Simulation summary

1. Au<sub>2</sub>Ga<sub>2</sub>Sn [P6<sub>3</sub>/mmc, hexagonal]: r2SCAN lattice constant a 4.280 angstrom, unit-cell parameter c 12.85 angstrom, crystal density 10.62 g/cc, average nearest-neighbor distance ⟨d<sub>NN</sub>⟩ 2.650 angstrom, minimum atomic pair distance r<sub>min</sub> 2.596 angstrom
2. Ba<sub>4</sub>MgIn [P4/mmm, tetragonal]: r2SCAN lattice constant a 4.347 angstrom, unit-cell parameter c 15.63 angstrom